First-principles data

Task: estimate the PBEsol result for FeK2FCl4 in P4/mmm, #123 (remark: not the ground state).
Answer: calculated electronic band gap 0.3 eV

Q: What does r2SCAN give for ZnHg2Cd3Te6 in Cm, #8 (biaxial ε∥ = -3%, (001) plane)?
A: The mean atomic volume is 33 A^3/atom.

Q: What does HSEsol give for In3Se in R-3m, #166?
A: The DOS within ~0.2 eV of EF is 0.307 states/eV per atom, the average Fermi velocity is 10.46 10⁵ m/s and the ΔE relative to Imm2 is -33.76 meV per atom.

Q: What does rVV10 give for VNi2Te6 in C2/m (at 6 GPa)?
A: The mean atomic volume is 23 A^3/atom.

Task: estimate the r2SCAN result for Li6PO5I in F-43m, #216 ((001) in-plane biaxial strain of +3%, no out-of-plane cell relaxation).
Answer: strain energy 7.675 meV per atom and average in-plane stress (tensile positive) 3.963 GPa

Q: What does WC give for BaSr3Pd in I4mm?
A: The mean atomic volume is 42 A^3/atom.

Task: estimate the r2SCAN result for TiGeO4 in Cmmm, #65.
Answer: mean atomic volume 10 A^3/atom

Q: What does vdW-DF3-opt1 give for NiPd2RuSi4 in Pm, #6?
A: The mean atomic volume is 14 A^3/atom.

Task: estimate the PBEsol result for Zn3Mg2S4Te in R3m, #160.
Answer: E_f -0.9 eV atom⁻¹

Task: estimate the HSE06 result for monoclinic WMgO4 (remark: doubtful).
Answer: harmonic mean of the directional hole effective masses 2.349 m₀

Q: What does MACE-MPA-0 (machine-learned potential) give for Hf4VCN4 in I4mm (remark: without LO-TO splitting)?
A: The highest phonon wavenumber at q = 0 (without LO–TO splitting) is 558 cm^-1.

Q: What does rMS-RPBEl give for InPt2Lu2 in P4/mbm, #127?
A: The E_f is -1.1 eV atom⁻¹.

Q: What does GFN1-xTB (tight binding) give for SiBi4Te7 in P-3m1 (at 4 GPa)?
A: The mean atomic volume is 27 A^3/atom.

In the lab, unstrained Co2MnGe (Fm-3m) shows an ordered moment of 3.61 μB (for Mn, spin moment, neutron scattering).
Q: What does PBEsol give for Heusler Co2MnGe (biaxial ε∥ = +3%, (001) plane)?
A: The DOS within ~0.2 eV of EF is 0.341 states/eV per atom, the average Fermi velocity is 4.782 10⁵ m/s, the spin polarization ratio near the Fermi energy is 92.68 %, the largest single-site spin moment (m_max) is 3.023 μB, the MAE per atom (> 0 for easy axis) is -0.018 meV per atom and the magnetocrystalline anisotropy energy per unit volume (positive values favor an easy axis) is -0.249 MJ/m³.

Task: estimate the PET-OMAD-S+D3(BJ) (machine-learned potential) result for AlHg2CuTe4 in Pmn21, #31 (uniaxially strained by -1% along [100]).
Answer: mean atomic volume 29 A^3/atom

Q: What does MACE-MPA-0 (machine-learned potential) give for Al3NiRu2U3 in P-62m, #189?
A: The mean atomic volume is 18 A^3/atom.